Calculated properties

LAK ΔSCF on r2SCAN geometries run on underdense amorphous InGaZnO4 of density 5.53 g/cm³, Zn atom (neighbours O at 1.91, 1.97, 1.97 and 2.07 Å; nearest metal In at 2.93 Å; 2.52 Å from the defect) at interstitial H (charge +1; as a hydroxyl; nearest metals Zn at 2.5 Å, Ga at 2.7 Å, In at 2.8 Å, Zn at 2.9 Å and Zn at 3.0 Å) (remark: not checked against measurements; a learned potential made the glass; without the cell's charged background, about 0.2 eV higher per unit of positive charge) finished: Zn 2p XPS binding energy shift vs. the mean over Zn atoms in the defect-free film = 0.40 eV
r2SCAN-D4/SMD//B3LYP-D4 run on HBr attack on an InCl2(H2O)-AsH2 cluster representing InAs with In–As bond rupture in aqueous medium, explicit solvation by 3 extra waters, 1 molar etchant in preassociated form, bond from metal to entering group formed first (remark: this method missed its lab check; includes the metal's uptake of water; the metal may hold too few waters) finished: G_rel of the product complex (25 °C, reference: infinitely separated reactants) = -2.5 kJ mol⁻¹
DFT (r2SCAN) run on amorphous In-Ga-Zn oxide (In:Ga:Zn = 1:3:2), O atom (bonded to 2 In and 2 Ga; 3.99 Å from the defect) at interstitial H (charge -1; as a hydroxyl; nearest metals Zn at 2.3 Å, Ga at 2.4 Å, Ga at 2.4 Å, In at 2.8 Å and In at 3.2 Å) (remark: such values missed their lab check; a learned potential made the glass; metals trap two of the electrons, and in HSE06 such forms are almost never as stable as charge +1; includes a lasting rearrangement of the glass) finished: NQCC C_Q for ¹⁷O = -1.53 MHz, asymmetry parameter η of the electric field gradient tensor = 0.26
PBEsol on r2SCAN+rVV10 geometries run on a free-standing (001) film of 6 cation layers cut from polar orthorhombic (Pca21) ZrO2, polar axis c, 1×2 cell, with 3 × (F⁻ added on the positive face and O replaced by F on the negative face) per 53 Å² cell (remark: not checked against measurements) finished: total energy of the corresponding bulk phase relative to the bulk m-phase (P21/c) = 52.3 meV per cation, vacuum level offset ΔE_vac (positive polar face minus negative polar face) = -0.30 eV
r2SCAN-D4//ωB97X-D3(BJ) run on gas-phase dissociative electron attachment e⁻ + AlMe2(OtBu) → AlMe(OtBu)⁻ + CH3 (remark: not checked against measurements) finished: thermodynamic threshold (T = 0 K) = 2.33 eV
RPBE run on threefold-coordinated Ga with a dangling bond, bonded to two As and one O, near the interface of Al2O3 on the Ga-terminated GaAs(001) surface, 0.8 Å into the GaAs from interface 1, the upper cation-terminated (001) face of GaAs against Al2O3, total charge 0, reaction: Ga-H + H′2 → Ga-H′ + HH′ (remark: one path at one site in one model; a doubtful saddle; no saddle lies above both ends; not checked against measurements) finished: transition state (TS) energy with the non-interacting neutral passivated defect and H2 gas molecule as the reference = 2.00 eV
transition-state theory on optB88-vdW//r2SCAN+rVV10 run on TiN(100) (clean surface), reaction BuSH → SBu* + H* (by S-H scission, on the surface's metal atoms; BuSH = butanethiol), 1.16 nm² supercell, gas pressure 10 Pa (remark: r2SCAN+rVV10 missed its lab check on sticking probabilities; a structure isn't fully relaxed; assumes that the H is carried off) finished: common logarithm of the net per-site reaction rate in s⁻¹ at 150 °C, competition from other reactions ignored = 4.3, common logarithm of the net per-site reaction rate in s⁻¹ at 250 °C, competition from other reactions ignored = 3.8, common logarithm of the net per-site reaction rate in s⁻¹ at 350 °C, competition from other reactions ignored = 3.3, common logarithm of the net per-site reaction rate in s⁻¹ at 450 °C, competition from other reactions ignored = 2.9
HSE06 ΔSCF on r2SCAN+rVV10 geometries run on fluorinated monoclinic HfO2(-111), with 18.3 F per nm², O atom (bonded to Mo) of intact adsorbed MoO2Cl2, coverage 0.76 per nm² (remark: not checked against measurements; the surface is metastable, as it has a lower form; a bond of the surface opens) finished: EB(O 1s) − EB(O 1s, O bonded to Mo in MoO2Cl2 gas) = 0.25 eV
r2SCAN ΔSCF on r2SCAN+rVV10 geometries run on amorphous SiO2 with 4.1 Si-CH3 per nm², C atom (in a molecule with no bond to the surface; bonded to H and 2 C; one of 4 alike) of intact adsorbed benzotriazole, coverage 0.69 per nm² (remark: not checked against measurements; one small patch, and a learned potential made the glass) finished: core-level C 1s binding-energy shift (relative to C bonded to H and 2 C in gaseous benzotriazole, 1.38 and 1.41 Å from its heavy neighbours) = -1.31 eV, initial-state part of the C 1s shift (relative to C bonded to H and 2 C in gaseous benzotriazole, 1.38 and 1.41 Å from its heavy neighbours) = -0.47 eV, final-state (screening) part of the C 1s shift (relative to C bonded to H and 2 C in gaseous benzotriazole, 1.38 and 1.41 Å from its heavy neighbours) = -0.84 eV
rev-vdW-DF2 run on cyclo[C(CC)CCH(O)CCHCH]* → cyclo[CCCH(O)CCHCH]* + C2* on the Mo(111) surface (remark: the saddle has no imaginary mode on a rigid slab; the barrier may be too low, as DFT didn't follow the whole path) finished: dTS(C–C) of the breaking bond = 2.25 Å, transition-state net Bader charge of the adsorbate = -3.54 e, ZPE difference between transition state and initial state = -0.07 eV
r2SCAN-D4//PBE0-D3(BJ) run on gas-phase reaction ZnMe(OCH2CF3) → ZnMe + OCH2CF3 (remark: not checked against measurements) finished: ΔH_diss(298 K) of the bond = 370.6 kJ mol⁻¹
LAK on r2SCAN geometries run on non-crystalline In-Zn oxide of metal composition In:Zn = 5:1, In atom (bonded to 5 O at 2.04 to 2.27 Å), undefected host, quenched structure no. 1 (remark: such values missed their lab check, which had only other elements; a learned potential made the glass) finished: C_Q(¹¹⁵In) = 274 MHz
transition-state theory on PBEsol run on lone Au ad-atom on Ti(0001) (remark: the same calculation in r2SCAN+rVV10 missed its lab check on barriers; the program warned about an electronic state; only a scale, as the barrier is under 3 kT) finished: k_hop per path along the easiest direction (T = 250 °C) = 1.4e+11 s⁻¹, k_hop per path along the easiest direction (T = 400 °C) = 2.4e+11 s⁻¹
B3LYP-D4/C-PCM with no outer waters run on aqueous [Fe(C2H3N3)2(H2O)4]³⁺ ion, octahedral, sextet, ligand bound by 2 ring N, protonated at ring N ×2; ligand, in any protonation state: 1,2,4-triazole finished: d(Fe–N_ring) = 2.090 Å, distance from Fe to the nearest coordinated water oxygen = 2.045 Å, maximum Fe–O(water) bond length = 2.062 Å
scalar-relativistic Hartree-Fock run on nitrogen–argon neutral-atom pair in isolation, lowest-energy electronic solution found, head-on encounter, energy as ECM (remark: not checked against measurements) finished: distance of closest approach at 1000 eV = 0.3295 Å, distance of closest approach at 3000 eV = 0.1981 Å
HISS run on alpha-Al2O3 [No. 167], rhodium substitutional on aluminum, M_tot = 1 μ_B at q = +1, M_tot = 0 μ_B at q = 0 (remark: such values missed their lab check) finished: emission linewidth at 0 K for electron capture by the +1 charge state = 0.73 eV, free-to-bound emission linewidth at 0 K (hole capture in charge state 0) = 0.72 eV
rev-vdW-DF2 run on Ru(dmbd)(CO)3 adsorbed on Al-terminated RuAl(100), dmbd: 2,3-dimethylbutadiene finished: nearest-neighbour Ru_ads–Al_surf distance = 2.87 Å, nearest-neighbour C_ads–Al_surf distance = 2.05 Å, nearest-neighbour O_ads–Al_surf distance = 1.88 Å, longest Ru–C bond in the adsorbed species = 2.25 Å, longest carbon-carbon bond length in the adsorbate = 1.50 Å, longest C–O bond in the adsorbed species = 1.31 Å
hybrid DFT (HSE06) run on wurtzite Ga0.75Sc0.25N with Y on 2.08% of the cation sites, stress-free, one quasi-random Ga35Sc12YN48 cell (remark: the same calculation in r2SCAN+rVV10 missed its lab check) finished: ε∞,⊥ = 5.34, high-frequency dielectric constant parallel to the c axis = 5.47
RPBE//rev-vdW-DF2 run on decomposition of adsorbed Al(N(CH3)2)2Cl to adsorbed Al(N(CH3)2)2 and an adsorbed Cl atom on the Al-terminated (001) surface of θ-CuAl2 finished: barrier height from the adsorbed reactant to the transition state = 0.52 eV, energy of the activated complex relative to the reactant in the gas phase = -0.80 eV
transition-state theory on rev-vdW-DF2//r2SCAN+rVV10 run on clean Cu(111), reaction Hf(OiPr)4 → Hf(OiPr)3* + OiPr* (Hf(OiPr)4 = tetraisopropoxohafnium) at a full inhibitor layer of butanethiol (bound by BuSH → C4H9S* + ½ H2; 6.1 per nm²), 1.48 nm² supercell, gas pressure 10 Pa (remark: not checked against measurements; a structure isn't fully relaxed; a surface atom is drawn up, over an unknown barrier; from a constrained structure, not a true saddle; its electronic state is in doubt; the final products' energy is unknown; with estimated vibrations) finished: common logarithm of the net per-site reaction rate in s⁻¹ at 150 °C, competition from other reactions ignored = -46.9, common logarithm of the net per-site reaction rate in s⁻¹ at 250 °C, competition from other reactions ignored = -38.7, common logarithm of the net per-site reaction rate in s⁻¹ at 350 °C, competition from other reactions ignored = -33.2
DD-PBE0 run on interstitial hydrogen in amorphous indium gallium oxide (In:Ga = 1:2), simulation cell of 180 atoms, sample ID 4, Fermi level at the conduction band bottom, energies vs. ½H2 (remark: a learned potential made the glass; not checked against measurements) finished: minimum formation energy among the sites for charge +1 = -0.67 eV, defect formation energy at the lowest-energy site (q = -1, only the hydride counted for q = -1) = 0.07 eV
rev-vdW-DF2//r2SCAN+rVV10 run on hydroxylated wurtzite ZnO(0001), with 5.6 bridging OH per nm², reaction OH* + aniline → NHPh* + H2O (surface group's replacement), 1.08 nm² cell (remark: not checked against measurements; a more strongly bound state lies off this path; the polar slab has an unscreened field) finished: binding energy before reaction (negative if bound) = -1.43 eV
harmonic transition-state theory on RPBE//rev-vdW-DF2 run on NbI* + H* → Nb* + HI* on NbSi2 (10-12), Si-terminated surface (remark: the surface itself rearranges) finished: base-10 logarithm of the per-site reverse rate constant in s⁻¹ at 300 °C and unit coverages = 13.1
ωB97M-V/SMD//B3LYP-D4 run on aqueous cleavage of the Si-O bond of SiF3-OSi(CH3)3 (a cluster model of a silylated oxide or low-k film) by acid hydrolysis with H3O⁺, with 3 extra explicit water molecules and 1 M etchant, via an associative route (remark: this method missed its lab check; the change with temperature is unreliable) finished: Gibbs free energy barrier at 80 °C (largest rise from the reactants or any preceding minimum) = 88.5 kJ mol⁻¹, decadic logarithm of the Eyring–Polanyi rate per bond in s⁻¹ at 80 °C with etchant at 1 mol dm⁻³ = -0.2, Gibbs free energy barrier at 160 °C (largest rise from the reactants or any preceding minimum) = 107.1 kJ mol⁻¹, decadic logarithm of the Eyring–Polanyi rate per bond in s⁻¹ at 160 °C with etchant at 1 mol dm⁻³ = 0.0